First-principles data

zinc-blende GeSi, Co in an interstitial position (Co_i), Δμ_i = 0 for all elements, relative to the elemental phases by rev-vdW-DF2 with HSE06 band edges (remark: a lower state may be missing; not checked against measurements) → formation energy with the Fermi level at midgap 1.79 eV, defect charge state q (E_F at midgap) 0.00 e
WO3 [P21/c], Ru on W's site, with the pure elements as reservoirs by rev-vdW-DF2 with HSE06 band edges (remark: not checked against measurements) → formation energy with the Fermi level at midgap 6.50 eV, defect charge state q (E_F at midgap) 0.00 e
w-InN, Fe in an interstitial position (Fe_i), Δμ_i = 0 for all elements, relative to the elemental phases by rev-vdW-DF2 with HSE06 band edges (remark: an unsure finite-size correction; a lower state may be missing; not checked against measurements) → formation energy with the Fermi level at midgap 0.95 eV, defect charge state q (E_F at midgap) 2 e
bixbyite Y2O3, Se replacing O (Se_O), Δμ_i = 0 for all elements, relative to the elemental phases by hybrid DFT (HSE06) (remark: not checked against measurements) → formation energy with the Fermi level at midgap 4.88 eV, defect charge state q (E_F at midgap) 0.00 e, defect formation energy at the valence band maximum (q = +4) -1.25 eV, defect formation energy at the valence band maximum (q = +2) 1.02 eV, defect formation energy at the valence band maximum (q = 0) 4.88 eV
HfZrO4 [P21], La on Hf's site, an ordered alloy, with the pure elements as reservoirs by rev-vdW-DF2 with HSE06 band edges (remark: not checked against measurements) → formation energy with the Fermi level at midgap 1.69 eV, defect charge state q (E_F at midgap) -1 e
rutile TiO2 [P42/mnm], Al in an interstitial position (Al_i), Δμ_i = 0 for all elements, relative to the elemental phases by rev-vdW-DF2 with HSE06 band edges (remark: a lower state may be missing; not checked against measurements) → formation energy with the Fermi level at midgap -5.29 eV, defect charge state q (E_F at midgap) 3 e
rhombohedral BaTiO3 [R3m], Sr on Ti's site, with the pure elements as reservoirs by r2SCAN with HSE06 band edges (remark: not checked against measurements) → formation energy with the Fermi level at midgap 5.04 eV, defect charge state q (E_F at midgap) -2 e
diamond-cubic Ge, Au at a substitutional site (Au_Ge), Δμ_i = 0 for all elements, relative to the elemental phases by hybrid DFT (HSE06) (remark: an unsure finite-size correction; not checked against measurements) → formation energy with the Fermi level at midgap 1.51 eV, defect charge state q (E_F at midgap) -1 e, defect formation energy at the valence band maximum (q = +1) 1.48 eV, defect formation energy at the valence band maximum (q = 0) 1.56 eV, defect formation energy at the valence band maximum (q = -1) 1.89 eV
zinc-blende GaAs, In replacing Ga (In_Ga), Δμ_i = 0 for all elements, relative to the elemental phases by rev-vdW-DF2 with HSE06 band edges (remark: not checked against measurements) → formation energy with the Fermi level at midgap 0.53 eV, defect charge state q (E_F at midgap) 0.00 e
diamond (C), Cr in an interstitial position (Cr_i), Δμ_i = 0 for all elements, relative to the elemental phases by rev-vdW-DF2 with HSE06 band edges (remark: a lower state may be missing; not checked against measurements) → formation energy with the Fermi level at midgap 14.78 eV, defect charge state q (E_F at midgap) 0.00 e
rhombohedral GeTe, Nb replacing Ge (Nb_Ge), Δμ_i = 0 for all elements, relative to the elemental phases by r2SCAN+rVV10 with HSE06 band edges (remark: not checked against measurements) → formation energy with the Fermi level at midgap 0.28 eV, defect charge state q (E_F at midgap) 0.00 e
wurtzite AlN [P63mc], Au replacing Al (Au_Al), Δμ_i = 0 for all elements, relative to the elemental phases by rev-vdW-DF2 with HSE06 band edges (remark: not checked against measurements) → formation energy with the Fermi level at midgap 7.73 eV, defect charge state q (E_F at midgap) -1 e
wurtzite ZnO [P63mc], interstitial Ar, with the pure elements as reservoirs by hybrid DFT (HSE06) (remark: a lower state may be missing; not checked against measurements) → formation energy with the Fermi level at midgap 5.66 eV, defect charge state q (E_F at midgap) 0.00 e, defect formation energy at the valence band maximum (q = +1) 5.02 eV, defect formation energy at the valence band maximum (q = 0) 5.66 eV
wurtzite CdSe, C replacing Cd (C_Cd), Δμ_i = 0 for all elements, relative to the elemental phases by rev-vdW-DF2 with HSE06 band edges (remark: not checked against measurements) → formation energy with the Fermi level at midgap 5.37 eV, defect charge state q (E_F at midgap) 2 e
alpha-quartz SiO2, Al replacing Si (Al_Si), Δμ_i = 0 for all elements, relative to the elemental phases by hybrid DFT (HSE06) (remark: a lower state may be missing; not checked against measurements) → formation energy with the Fermi level at midgap 0.75 eV, defect charge state q (E_F at midgap) -1 e, defect formation energy at the valence band maximum (q = +1) 3.12 eV, defect formation energy at the valence band maximum (q = 0) 3.32 eV, defect formation energy at the valence band maximum (q = -1) 4.65 eV
sinoite (Si2ON2), Sn replacing Si (Sn_Si), Δμ_i = 0 for all elements, relative to the elemental phases by r2SCAN with HSE06 band edges (remark: not converged with the cell's size; not checked against measurements) → formation energy with the Fermi level at midgap 4.65 eV, defect charge state q (E_F at midgap) 0.00 e
MgO [Fm-3m], Hf on Mg's site, with the pure elements as reservoirs by hybrid DFT (HSE06) (remark: a hybrid suits this metal reservoir poorly; not checked against measurements) → formation energy with the Fermi level at midgap -0.66 eV, defect charge state q (E_F at midgap) 2 e, defect formation energy at the valence band maximum (q = +2) -7.20 eV, defect formation energy at the valence band maximum (q = +1) -1.67 eV, defect formation energy at the valence band maximum (q = 0) 4.69 eV
2H-WS2 [P63/mmc], P on W's site, with the pure elements as reservoirs by r2SCAN+rVV10 with HSE06 band edges (remark: not checked against measurements) → formation energy with the Fermi level at midgap 4.93 eV, defect charge state q (E_F at midgap) -1 e
rhombohedral AlF3, C in an interstitial position (C_i), Δμ_i = 0 for all elements, relative to the elemental phases by hybrid DFT (HSE06) (remark: a lower state may be missing; not checked against measurements) → formation energy with the Fermi level at midgap 7.02 eV, defect charge state q (E_F at midgap) 0.00 e, defect formation energy at the valence band maximum (q = +2) -1.79 eV, defect formation energy at the valence band maximum (q = 0) 7.02 eV, defect formation energy at the valence band maximum (q = -1) 14.42 eV, defect formation energy at the valence band maximum (q = -2) 24.48 eV
greenockite (CdS), W replacing Cd (W_Cd), Δμ_i = 0 for all elements, relative to the elemental phases by rev-vdW-DF2 with HSE06 band edges (remark: not checked against measurements) → formation energy with the Fermi level at midgap 2.49 eV, defect charge state q (E_F at midgap) 2 e
wurtzite BeO, Zn in an interstitial position (Zn_i), Δμ_i = 0 for all elements, relative to the elemental phases by rev-vdW-DF2 with HSE06 band edges (remark: a lower state may be missing; the guest may have taken a host atom's site; not checked against measurements) → formation energy with the Fermi level at midgap 8.87 eV, defect charge state q (E_F at midgap) 2 e
2H-WSe2, Ta replacing W (Ta_W), Δμ_i = 0 for all elements, relative to the elemental phases by hybrid DFT (HSE06) (remark: a hybrid suits this metal reservoir poorly; not checked against measurements) → formation energy with the Fermi level at midgap -1.45 eV, defect charge state q (E_F at midgap) -1 e, defect formation energy at the valence band maximum (q = 0) -0.86 eV, defect formation energy at the valence band maximum (q = -1) -0.69 eV
3R-MoS2, As in an interstitial position (As_i), Δμ_i = 0 for all elements, relative to the elemental phases by hybrid DFT (HSE06) (remark: a lower state may be missing; not checked against measurements) → formation energy with the Fermi level at midgap 4.26 eV, defect charge state q (E_F at midgap) -1 e, defect formation energy at the valence band maximum (q = +3) 3.34 eV, defect formation energy at the valence band maximum (q = +2) 3.56 eV, defect formation energy at the valence band maximum (q = +1) 3.90 eV, defect formation energy at the valence band maximum (q = -1) 4.93 eV
rutile GeO2, C in an interstitial position (C_i), Δμ_i = 0 for all elements, relative to the elemental phases by r2SCAN with HSE06 band edges (remark: a lower state may be missing; not checked against measurements) → formation energy with the Fermi level at midgap 3.89 eV, defect charge state q (E_F at midgap) 2 e